## the gas-phase dissociative ionization e⁻ + GaMe(NH2)2 → GaMe(NH2)⁺ + NH2 + 2 e⁻
r²SCAN-D4//ωB97X-D3(BJ) results
remark: not checked against measurements
0 K thermochemical threshold energy: 10.02 eV